Nb3Ga2 (P4/mbm) by DFT-PBEsol => 300 K nanowire resistivity for a square cross section 8 nm on a side 23.1 uOhm cm
CaPt2AuB (P4mm) by DFT-PBEsol => 300 K nanowire resistivity for a square cross section 8 nm on a side 27.8 uOhm cm
ScTi2B4C (R-3m) by DFT-PBEsol => 300 K nanowire resistivity for a square cross section 8 nm on a side 24.4 uOhm cm
trigonal Zr5Al3C7 (No. 156) by DFT-PBEsol => 300 K nanowire resistivity for a square cross section 8 nm on a side 45.1 uOhm cm
hexagonal MgTiB4 (No. 191) by DFT-PBEsol => 300 K nanowire resistivity for a square cross section 8 nm on a side 17.7 uOhm cm
rhombohedral Zr2BeBN (No. 160) by DFT-PBEsol => 300 K nanowire resistivity for a square cross section 8 nm on a side 40.2 uOhm cm
orthorhombic CsPt9CuSiAs2 (No. 38) by DFT-PBEsol => 300 K nanowire resistivity for a square cross section 8 nm on a side 37.4 uOhm cm
cubic ScTi3N4 (No. 221) by DFT-PBEsol => 300 K nanowire resistivity for a square cross section 8 nm on a side 21.3 uOhm cm
cubic Zr2C by DFT-PBEsol => 300 K nanowire resistivity for a square cross section 8 nm on a side 32.0 uOhm cm
tetragonal NiCu3Zn2 (No. 123) by DFT-PBEsol => 300 K nanowire resistivity for a square cross section 8 nm on a side 14.5 uOhm cm
cubic CaNiH3 (No. 221) by DFT-PBEsol => 300 K nanowire resistivity for a square cross section 8 nm on a side 5.6 uOhm cm
rhombohedral PtTe (No. 166) by DFT-PBEsol => 300 K nanowire resistivity for a square cross section 8 nm on a side 21.9 uOhm cm
rhombohedral Ti5In2C3 (No. 166) by DFT-PBEsol => 300 K nanowire resistivity for a square cross section 8 nm on a side 20.0 uOhm cm
LiZr2ON2 (I4/mmm) by DFT-PBEsol => 300 K nanowire resistivity for a square cross section 8 nm on a side 30.9 uOhm cm
NaCa3Zr4N8 (R-3m) by DFT-PBEsol => 300 K nanowire resistivity for a square cross section 8 nm on a side 93.1 uOhm cm
tetragonal ErYSe2 (No. 123) by DFT-PBEsol => 300 K nanowire resistivity for a square cross section 8 nm on a side 37.0 uOhm cm
SrCuAl3 (I4mm) by DFT-PBEsol => 300 K nanowire resistivity for a square cross section 8 nm on a side 24.3 uOhm cm
hexagonal Mg2HfB6 (No. 191) by DFT-PBEsol => 300 K nanowire resistivity for a square cross section 8 nm on a side 21.0 uOhm cm
rhombohedral KNaTaWO6 (No. 160) by DFT-PBEsol => 300 K nanowire resistivity for a square cross section 8 nm on a side 37.5 uOhm cm
ZrSiSe (P4/nmm) by DFT-PBEsol => 300 K nanowire resistivity for a square cross section 8 nm on a side 69.0 uOhm cm
orthorhombic NbSiB (No. 63) by DFT-PBEsol => 300 K nanowire resistivity for a square cross section 8 nm on a side 23.4 uOhm cm
HoNbB4 (P6/mmm) by DFT-PBEsol => 300 K nanowire resistivity for a square cross section 8 nm on a side 21.2 uOhm cm
orthorhombic Sc2ZrN3 (No. 71) by DFT-PBEsol => 300 K nanowire resistivity for a square cross section 8 nm on a side 21.0 uOhm cm
trigonal Mg10N (No. 164) by DFT-PBEsol => 300 K nanowire resistivity for a square cross section 8 nm on a side 15.8 uOhm cm
Mg2Ni3Ge (R-3m) by DFT-PBEsol => 300 K nanowire resistivity for a square cross section 8 nm on a side 15.5 uOhm cm
orthorhombic Y3Se2S (No. 71) by DFT-PBEsol => 300 K nanowire resistivity for a square cross section 8 nm on a side 31.1 uOhm cm
rhombohedral Ti2V5C4N3 (No. 166) by DFT-PBEsol => 300 K nanowire resistivity for a square cross section 8 nm on a side 76.4 uOhm cm
orthorhombic MgIr2Sn2 (No. 59) by DFT-PBEsol => 300 K nanowire resistivity for a square cross section 8 nm on a side 30.0 uOhm cm
trigonal Na2Sr2N (No. 164) by DFT-PBEsol => 300 K nanowire resistivity for a square cross section 8 nm on a side 18.9 uOhm cm
orthorhombic Nb5Ni2B5 (No. 63) by DFT-PBEsol => 300 K nanowire resistivity for a square cross section 8 nm on a side 26.1 uOhm cm
K2Mo3ReO12 (R-3m) by DFT-PBEsol => 300 K nanowire resistivity for a square cross section 8 nm on a side 28.2 uOhm cm
trigonal Ti3C2Cl (No. 164) by DFT-PBEsol => 300 K nanowire resistivity for a square cross section 8 nm on a side 45.9 uOhm cm